Simulation summary

Compound, Symmetry, Case, Theory, Remark, Result
SnPbMg2Li4, #166, "+3% uniaxial strain along [0001], other dimensions held", PBEsol, -, DOS within ~0.2 eV of EF 0.241 states/eV per atom
ordered Ta0.6Nb0.4C, #12, +1% biaxial strain in the (001) plane, PBEsol, -, DOS within ~0.2 eV of EF 0.333 states/eV per atom; ΔE vs. the undeformed cell 4.777 meV/atom; mean in-plane stress σ∥ (positive = tensile) 6.997 GPa
L10-ordered GaMn, -, -, r2SCAN, -, DOS within ~0.2 eV of EF 0.433 states/eV per atom; average band velocity magnitude at EF 5.982 10⁵ m/s; spin polarization near the Fermi level -29.22 %; maximum site-projected spin moment 2.932 Bohr magnetons
VPbN2, #166, -, WC, doubtful, DOS within ~0.2 eV of EF 0.329 states/eV per atom
WN, P63/mmc, -, r2SCAN, -, DOS within ~0.2 eV of EF 0.381 states/eV per atom; average band velocity magnitude at EF 8.334 10⁵ m/s
VCuCsN2, #115, -, PBEsol, -, DOS within ~0.2 eV of EF 0.481 states/eV per atom; spin polarization near the Fermi level -0.91 %; maximum site-projected spin moment 0.241 Bohr magnetons
TiN, P63/mmc, +1% uniaxial strain along [11-20], BLYP, -, DOS within ~0.2 eV of EF 0.537 states/eV per atom
NiCo2Ru, #123, -, LDA, -, DOS within ~0.2 eV of EF 1.537 states/eV per atom; average band velocity magnitude at EF 2.823 10⁵ m/s; spin polarization near the Fermi level -1.14 %; maximum site-projected spin moment 1.010 Bohr magnetons
ordered Nb0.5Ta0.5, #123, on the lattice of ZrTa, PBE, -, DOS within ~0.2 eV of EF 1.451 states/eV per atom; average band velocity magnitude at EF 4.439 10⁵ m/s
SnZnCu2O4, #164, +1.5% biaxial strain in the (0001) plane, PBEsol, doubtful, DOS within ~0.2 eV of EF 0.459 states/eV per atom
Nb2TaN3, #187, +2.25% biaxial strain in the (0001) plane, PBE, -, DOS within ~0.2 eV of EF 0.104 states/eV per atom
MgRuO3, R-3, -, LDA, -, DOS within ~0.2 eV of EF 0.896 states/eV per atom; spin polarization near the Fermi level 9.50 %; maximum site-projected spin moment 0.253 Bohr magnetons
OsNbLi2Se6, #146, -, LDA, -, DOS within ~0.2 eV of EF 0.670 states/eV per atom
WTaN2, #156, +4.5% biaxial strain in the (0001) plane, PBE, -, DOS within ~0.2 eV of EF 0.618 states/eV per atom; average band velocity magnitude at EF 3.350 10⁵ m/s; ΔE vs. the undeformed cell 35.90 meV/atom; mean in-plane stress σ∥ (positive = tensile) 9.529 GPa
CaF2-type cobalt disilicide, -, -, PBEsol, -, DOS within ~0.2 eV of EF 0.339 states/eV per atom; average band velocity magnitude at EF 7.517 10⁵ m/s
WTiN, #157, -, LDA, -, DOS within ~0.2 eV of EF 0.409 states/eV per atom